r²SCAN+rVV10 predicts that the band of the Si-H stretch of SiH bonded to three Si (one mode per cell) at the reacting site before the step Si-H* + HfCl4 → Si-Cl* + HfHCl3 on Si(100)-(2×1), with one H on each dimer atom (1.2 nm² cell) has a harmonic vibrational frequency of 2156 cm⁻¹, a band position with Morse anharmonic correction of 2075 cm⁻¹ and a vibrational wavenumber in the harmonic approximation with hydrogen exchanged for deuterium of 1551 cm⁻¹. PBEsol at r²SCAN's lattice predicts that the hydrogen–aluminum complex (H_i–Al_Si) in quartz (SiO2) [P3221] (charge 0, C1 symmetry, local vibrational mode: the only one, mainly a stretch of O-H) has a harmonic frequency of 3315 cm⁻¹.